Compound; Space group; Functional; Remark; Formation energy from the elements [eV atom⁻¹]
Mg5STe4; I-4; r²SCAN+rVV10; -; -1.15
Al2Cu2Pd2TiNb; P-4m2; vdW-DF-C09; doubtful: it includes the strain energy of another functional's geometry; -0.43
Ni4Hf; I4/m; DFT (PBEsol); -; -0.31
RbCsSe2; Pmc2_1; r²SCAN+D3(BJ); doubtful: it includes the strain energy of another functional's geometry; -1.14
LaIrGa5; P4/mmm; vdW-DF2; -; -0.45
SrMgSSe; R3m; r2SCAN meta-GGA; -; -1.93
YCoH6; R-3m; SevenNet-l3i5 (machine-learned potential); -; -0.29
ilmenite CdSnO3; R-3; SevenNet-0 (machine-learned potential); -; -1.47
Ga2Ba2O5; C2/m; r2SCAN meta-GGA; -; -2.45
PdScP; F-43m; r2SCAN meta-GGA; -; -1.13
RuMgSi2O6; C2/m; MACE-MPA-0 (machine-learned potential); -; -2.06
LaSeF; R-3m; DFT (PBEsol); -; -2.91